HSE06@PBE predicts that a two-dimensional (2D) nanosheet of GeSiO₃ [R3̄] (1-layer slab) has an electron affinity (EA) of 1.19 eV. hybrid DFT (HSE06) predicts that a GaAl₃As₃Bi(112̄0) slab [R3m] (film 8.3 angstroms in thickness) has an ionization energy of 5.17 eV. SevenNet-l3i5 (machine-learned potential) predicts that Fe₂CdSrBa₂O₆ [C2/m] has a shear modulus (VRH average) of 44.95 GPa, a VRH-averaged elastic modulus E of 113.0 GPa, a maximum phonon frequency at Γ (simulation cell) of 463.2 1/cm, an energy of mixing ΔE_mix (reference states: Sr₃CdFe₂O₆ and Ba₃CdFe₂O₆, both in space group C2/m) of 5.905 meV/atom, a ν_H of 0.258 and a longitudinal wave speed c_L in a polycrystal of 4.860 km s⁻¹. DFT (PBE) gives an Al₆P₄SbAs(010) slab [Cm] (film 17.9 angstroms in thickness) an ionization energy of 4.97 eV.